Computed values

clean InP(110) surface, etch step *InCl + HCl(g) → *InCl-Cl + H (on 1 P), where Cl is shared with In (HCl splitting its H-Cl bond; once the site has reacted with 1 HCl), 1.47 nm² surface cell
functional: r2SCAN+rVV10
zero-point energy change upon adsorption prior to reaction: 0.03 eV

Ga₂O₃(010) (β phase, bare surface), ligand transfer O* + TiF4 → O-TiF3* + F*, which hands F to a top Ga atom (originally bonded to 3 O), 1.37 nm² surface cell
functional: r2SCAN+rVV10
remark: the surface is metastable, as it has a lower form
zero-point energy change upon adsorption prior to reaction: 0.05 eV
zero-point energy correction to the reaction energy, from separated reactants to product: 0.05 eV

hydroxylated monoclinic HfO₂(1̄11) with 2.3 terminal and 2.3 bridging OH/nm², reaction O-Hf(NEtMe)3* + O → O-HfO(NEtMe)2* + NEtMe (ligand's substitution by a radical; following O-H* + Hf(NEtMe)4 → O-Hf(NEtMe)3* + HNEtMe; the grafted Hf is bonded to two O of the surface), 1.31 nm² surface cell
functional: r2SCAN+rVV10
remark: an electron probably moves on adsorption; its electronic state is in doubt; the surface has already gained unpaired spins
ZPE shift of the initial-state adsorption energy (before reaction): 0.01 eV

Ge(111), with one H on each top Ge atom, etch step (*Ge)SiH2Cl + H(g) → *Ge• + SiH3Cl(g) (H• breaking the last Si-Ge back bond, from the Si side), 1.25 nm² cell
functional: r2SCAN+rVV10
zero-point energy change upon adsorption prior to reaction: 0.02 eV
ZPVE correction to ΔE_rxn (separated products relative to separated reactants): 0.19 eV